At the DFT (r2SCAN) level, NiPd3Mn2 (space group C2/m) shows a unit cell dimension a of 8.221 Å, a lattice parameter b of 3.997 Å, a cell length c of 5.337 Å, a volumetric mass density of 9.478 g cm⁻³, an avg. NN distance rNN of 2.635 Å and a conventional unit cell angle β of 102.9 degrees.

In the lab, unstrained CaTiO3 (perovskite, orthorhombic Pbnm, Pnma) shows a density of 4.044 g/cm³ (from unit cell). In the lab, unstrained CaTiO3 (tetragonal, I4/mcm) shows a = 5.498, c = 7.783 Å (high-temperature phase, between 1498 and 1634 K). According to hybrid DFT (HSE06), tetragonal calcium titanate perovskite ([110] axis strained uniaxially by -1.5%) has a unit cell dimension a of 5.321 Å, a cell length c of 7.780 Å, a volumetric mass density of 4.099 g cm⁻³, an avg. NN distance rNN of 2.029 Å, a minimum first-shell distance around Ca of 2.422 Å and a distance from calcium to the furthest atom in its first coordination sphere of 2.661 Å.

At the DFT-PBEsol level, TiMn2Fe5 (space group I4/mmm) (at 10 GPa) (remark: doubtful) shows a unit cell dimension a of 3.431 Å, a cell length c of 14.18 Å, a volumetric mass density of 8.697 g cm⁻³, an avg. NN distance rNN of 2.371 Å, a minimum first-shell distance around Ti of 2.426 Å and a distance from titanium to the furthest atom in its first coordination sphere of 2.549 Å.

At the hybrid DFT (HSE06) level, Bi2Ca5O2 (space group P4/mmm) (+2.4% biaxial strain parallel to (001)) shows a unit cell dimension a of 4.905 Å, a cell length c of 9.418 Å, a volumetric mass density of 4.767 g cm⁻³, an avg. NN distance rNN of 2.595 Å, a minimum first-shell distance around Ca of 2.249 Å and a distance from calcium to the furthest atom in its first coordination sphere of 2.479 Å.